Q: What does band alignment (HSE06, as a correction to r²SCAN) give for perovskite BiInO3(1 1 0) [Pna21] (remark: about 0.4 eV more on a face of like energy; a learned potential puts a cut that couldn't be used 0.13 J/m² lower)?
A: The HSE06 barrier min(Φ_e, Φ_h) for injection from GaAs at the most stable surface is 0.83 eV.

Q: What does r2SCAN meta-GGA give for TaNb4C4 [Cm]?
A: The ρ is 9.02 g/cm^3, the ΔE vs. competing phases is 11 meV/atom, the cohesive energy (E_coh) is 7.80 eV per atom and the electronic DOS g(E_F) is 0.29 per eV per atom.

Task: estimate the r2SCAN meta-GGA result for Sr2CdZn3 [Cm].
Answer: V/N 24.8 Å^3/atom

Q: What does r²SCAN+rVV10 give for AlB2 [P6/mmm]?
A: The V/N is 8.4 Å^3/atom.